Crystal & Space group & Theory & Electronic band gap at the PBE0 level [eV] & lab value \\
\hline
tetragonal SrHfO3 & I4/mcm & PBE0 & 6.49 & SrHfO3 (cubic perovskite, Pm-3m): band gap = 6.1 eV \\
K6CdBr8 & Fm-3m & PBE0 & 5.38 & - \\
Sr$_{2}$Hf$_{7}$O$_{16}$ & #148 & PBE0 & 6.90 & - \\
SrCa$_{3}$Sn$_{4}$O$_{12}$ & #6 & PBE0 & 4.71 & - \\
ScMoO4 & Pbcn & PBE0 & 2.09 & - \\
K$_{5}$Br$_{4}$Cl & #166 & PBE0 & 6.45 & - \\
Pb4TiO6 & Cc & PBE0 & 4.00 & - \\
LaSb$_{3}$O$_{9}$ & #63 & PBE0 & 4.25 & - \\
Bi2Mg4O9 & P-3c1 & PBE0 & 3.56 & - \\
Ag$_{3}$ScCl$_{6}$ & #148 & PBE0 & 5.04 & - \\